a 2-fold supercell of the Σ5(210) cobalt grain boundary with one atom removed from the most crowded site was studied in PET-MAD (a learned potential), where its segregation energy per point defect equals -1.35 eV, its grain boundary excess energy equals 1.82 J/m² and its excess volume per unit grain boundary area equals 0.295 angstrom.

the Ir Σ3(112) grain boundary with S substituted at the loose site (2× supercell) was studied in LDA (SIESTA, on a learned potential's structure, single-ζ), where its RA equals 0.6801 fΩ m².

a Σ3(112) grain boundary in Mo with C in hole 1 and S for its roomy atom, in a 2-fold cell was studied in PET-MAD (a learned potential), where its segregation energy per point defect equals -0.76 eV, its grain boundary excess energy equals -0.413 J/m² and its excess volume per unit grain boundary area equals 0.748 angstrom.

O2 on O-covered Pd(111) (θO = 1/4 ML) was studied in the mean of r2SCAN and BEEF-vdW, where its activation energy for O2 dissociation equals 0.75 eV, its dissociative adsorption energy of O2 equals -0.914 eV and its work function before O2 adsorption equals 5.92 eV.

a Σ7(123) GB in W with O_i in void 1 and Si_W at the large-volume site was studied in LDA (SIESTA, on a learned potential's structure, basis: double-ζ polarised, reach ang: 12, transmission mesh ang: 140), where its RA equals 1.445 fΩ m².

Within PET-MAD (a learned potential), the second variant of the Σ17(410) grain boundary in molybdenum with one carbon atom in each of interstices 1 and 2 is found to have a segregation energy per point defect of -1.87 eV, a grain boundary excess energy of 0.609 J/m² and an excess volume per unit grain boundary area of 0.404 angstrom.

oxygen adsorbed on W(110) strained by -4% was studied in r2SCAN (our DFT code), where its adsorption energy ΔE_O at θ = 1/4 ML equals -4.24 eV and its energy of adsorption of additional oxygen from 1/4 up to 1/2 monolayer coverage equals -4.11 eV.

the second variant of the Σ17(410) grain boundary in molybdenum with carbon occupying interstices 1 and 2 and oxygen replacing the host atom at the crowded site was studied in LDA (CP2K, unrelaxed, minimal basis), where its RA equals 0.741 fΩ m².

Within PET-MAD (a learned potential), O diffusion along the Si³⁺-Si³⁺-O path at the Si(001)/SiO2 interface (model B, entry 1, Si-Si distance 2.26 Å, Si-O-Si angle 123°) is found to have a net energy change on hopping of 6.09 eV and a migration barrier of 6.09 eV.

Within a tunnelling model on HSE06+SOC, the P_Si defect coordinated to 2 Pt and 2 Si at site 1 in plane 1 of Si/a-Pt0.50Si0.50 junction sample 3 is found to have a log10(ρc [Ω·cm²]) of -8.48.

Within OrbMol (a learned potential, on PBE0 structures), H3Sn–NH2 bond insertion by SnH(SiH3) is found to have a binding energy Eb of the complex of 117.87 kJ mol⁻¹, a ΔE‡ for insertion of -25.08 kJ mol⁻¹ and an energy of reaction of -55.32 kJ mol⁻¹.

Within PET-MAD (a learned potential), a Σ17(410) grain boundary in Mo, second form, with its tight atom taken out is found to have a segregation energy per point defect of -3.19 eV, a grain boundary excess energy of 1.86 J/m² and an excess volume per unit grain boundary area of 0.196 angstrom.